Calculated properties

Crystal; Space group; Functional; Remark; Highest zone-center phonon [cm-1]
B4InScZr2; Cmmm; DFT-PBEsol; without LO-TO splitting; 514
Cd2O4Si; P-3m1; DFT (r2SCAN); without LO-TO splitting; 922